H/Si(110) at a coverage of one H on every top-layer Si atom, etch step (*Si)(*SiH)SiF2 + HF(g) + NH3(g) → (*SiH)SiF3 + *SiH + NH3(g) (HF breaking the Si-Si back bond, with NH3 as the proton's relay; once the site has reacted with 1 HF), 1.25 nm² slab model; transition-state theory on HSE06-D3(BJ)//r2SCAN+rVV10 (remark: r2SCAN+rVV10 missed its lab check on barriers); log10 of the rate constant of crossing the barrier in s⁻¹ (from an intermediate, 25 °C): 10.3; log10 of the rate constant of crossing the barrier in s⁻¹ (from an intermediate, 250 °C): 11.3; log10 of the rate constant of crossing the barrier in s⁻¹ (from an intermediate, 600 °C): 11.8
α-cristobalite SiO2(101) with 4.9 single silanols per nm², reaction O-H* + AlMe2(OiPr) → O-AlMe(OiPr)* + CH4 (first ligand exchange), 1.63 nm² cell; transition-state theory on r2SCAN+rVV10 (remark: this method missed its lab check on barriers); log10[k(100 °C)/s⁻¹], starting from the adsorbed state: 7.0; log10[k(200 °C)/s⁻¹], starting from the adsorbed state: 8.4; log10[k(300 °C)/s⁻¹], starting from the adsorbed state: 9.3; log10[k(400 °C)/s⁻¹], starting from the adsorbed state: 9.9
otherwise H-covered Si(001)-2×1, with one Ge atom just under the site, reaction Si2H6(g) → SiH3* + SiH3* (dissociative adsorption) at the two atoms of one dimer (bare Si and bare Si), 2.36 nm² cell; transition-state theory on ωB97M-V//r2SCAN+rVV10 (remark: r2SCAN+rVV10 missed its lab check on barriers); log10[k(800 °C)/s⁻¹], starting from the adsorbed state: 10.0; log10[k(1000 °C)/s⁻¹], starting from the adsorbed state: 10.4